At the MACE-MPA-0 (machine-learned potential) level, Cu4SSeTe2 (space group P3m1) (+3% biaxial strain in the (10-10) plane, other dimensions held) (remark: without LO-TO splitting) shows a highest-frequency Γ mode without LO–TO splitting of 234 cm^-1.
According to GGA-PBEsol, Au2GaSb (space group R-3m) (remark: without LO-TO splitting) has a highest-frequency Γ mode without LO–TO splitting of 163 cm^-1.
At the GGA-PBEsol level, AgGa2LiS4 (space group I-42m, no. 121) (remark: without LO-TO splitting) shows a highest-frequency Γ mode without LO–TO splitting of 406 cm^-1.
According to r²SCAN, BaPt2Zn2 (space group I4/mmm, no. 139) (remark: without LO-TO splitting) has a highest-frequency Γ mode without LO–TO splitting of 169 cm^-1.
At the r²SCAN level, Cu2GaInSe2Te2 (space group Fmm2, no. 42) (remark: without LO-TO splitting) shows a highest-frequency Γ mode without LO–TO splitting of 230 cm^-1.
According to r²SCAN, MgHgSe2 (space group I-42d) (+1% uniaxial strain along [001]) (remark: without LO-TO splitting) has a highest-frequency Γ mode without LO–TO splitting of 289 cm^-1.
At the r²SCAN level, AgBa2Cd2CuS5 (space group Cm, no. 8) ((001) plane strained biaxially by +1.5%) (remark: without LO-TO splitting) shows a highest-frequency Γ mode without LO–TO splitting of 302 cm^-1.
According to r²SCAN, As2B4InP3 (space group R3m, no. 160) (6 GPa) (remark: without LO-TO splitting) has a highest-frequency Γ mode without LO–TO splitting of 797 cm^-1.
According to r²SCAN, Cu2S3SeSiSr (space group P1, no. 1) ((001) plane strained biaxially by +0.8%) (remark: without LO-TO splitting) has a highest-frequency Γ mode without LO–TO splitting of 507 cm^-1.
At the GGA-PBEsol level, InN7Sc6 (space group I4/mmm, no. 139) (remark: without LO-TO splitting) shows a highest-frequency Γ mode without LO–TO splitting of 617 cm^-1.
At the r²SCAN level, As2K3Na6P (space group Immm, no. 71) (remark: without LO-TO splitting) shows a highest-frequency Γ mode without LO–TO splitting of 208 cm^-1.
According to GGA-PBEsol, Ni3In (space group Pm-3m) (+2% uniaxial strain along [110], other dimensions held) (remark: without LO-TO splitting) has a highest-frequency Γ mode without LO–TO splitting of 250 cm^-1.
According to r²SCAN, CdTa8 (space group I4/mmm, no. 139) (remark: without LO-TO splitting) has a highest-frequency Γ mode without LO–TO splitting of 181 cm^-1.
According to GGA-PBEsol, Cs2H4Pb (space group I4/mmm, no. 139) (remark: without LO-TO splitting) has a highest-frequency Γ mode without LO–TO splitting of 893 cm^-1.
At the GGA-PBEsol level, GeMgRb2Te4 (space group I-42m, no. 121) (remark: without LO-TO splitting) shows a highest-frequency Γ mode without LO–TO splitting of 261 cm^-1.
According to PET-MAD-S 1.6+D3(BJ) (machine-learned potential), Ga2N4SnZn (space group I-42m, no. 121) (remark: without LO-TO splitting) has a highest-frequency Γ mode without LO–TO splitting of 684 cm^-1.
At the HSE level, C4Mo2SiTi (space group P3m1, no. 156) (remark: without LO-TO splitting) shows a highest-frequency Γ mode without LO–TO splitting of 791 cm^-1.
According to DFT-LDA, SiTiZn2 (space group P4/mmm, no. 123) ((001) plane strained biaxially by -2%) (remark: without LO-TO splitting) has a highest-frequency Γ mode without LO–TO splitting of 383 cm^-1.
According to MACE-MPA-0 (machine-learned potential), Cd3Mg2S4Te (space group R3m, no. 160) (remark: without LO-TO splitting) has a highest-frequency Γ mode without LO–TO splitting of 337 cm^-1.
At the r²SCAN level, CuIr2Zn (space group P4mm, no. 99) (-0.75% uniaxial deformation along [100]) (remark: without LO-TO splitting) shows a highest-frequency Γ mode without LO–TO splitting of 224 cm^-1.
According to r²SCAN, C11b AlCr2 (remark: without LO-TO splitting) has a highest-frequency Γ mode without LO–TO splitting of 407 cm^-1.
According to r²SCAN, Sr2PdAg (space group R3m) (remark: without LO-TO splitting) has a highest-frequency Γ mode without LO–TO splitting of 177 cm^-1.
At the GGA-PBEsol level, Ga5As4Sb (space group I-4m2) (on the lattice of In5As4Sb) (remark: without LO-TO splitting) shows a highest-frequency Γ mode without LO–TO splitting of 207 cm^-1.
At the HSE12 level, BaMg4Pb2Si (space group P4/mmm, no. 123) (remark: without LO-TO splitting) shows a highest-frequency Γ mode without LO–TO splitting of 264 cm^-1.
At the MACE-MPA-0 (machine-learned potential) level, BaMg2Zn (space group R3m, no. 160) (remark: without LO-TO splitting) shows a highest-frequency Γ mode without LO–TO splitting of 234 cm^-1.
According to HSE, Cu2MoNi (space group P4mm, no. 99) (remark: without LO-TO splitting) has a highest-frequency Γ mode without LO–TO splitting of 265 cm^-1.
At the GGA-PBEsol level, BaAg2Si2 (space group I4/mmm) (remark: without LO-TO splitting) shows a highest-frequency Γ mode without LO–TO splitting of 348 cm^-1.
According to DFT-LDA, S2Sb2Se (space group R-3m, no. 166) ((0001) plane strained biaxially by -2.25%) (remark: doubtful: it relaxed to a cell whose proportions differ from the given one's by over 8%; without LO-TO splitting) has a highest-frequency Γ mode without LO–TO splitting of 292 cm^-1.
According to SevenNet-0 (machine-learned potential), CdS3Se2Zn4 (space group I4mm, no. 107) (remark: without LO-TO splitting) has a highest-frequency Γ mode without LO–TO splitting of 293 cm^-1.
At the rev-vdW-DF2 level, AlAuHf (space group F-43m, no. 216) (remark: without LO-TO splitting) shows a highest-frequency Γ mode without LO–TO splitting of 257 cm^-1.
According to DFT-LDA, WGe2 (space group I4/mmm) (remark: without LO-TO splitting) has a highest-frequency Γ mode without LO–TO splitting of 275 cm^-1.
According to MACE-MPA-0 (machine-learned potential), HfTaSi2CGe3 (space group Cm) (remark: without LO-TO splitting) has a highest-frequency Γ mode without LO–TO splitting of 626 cm^-1.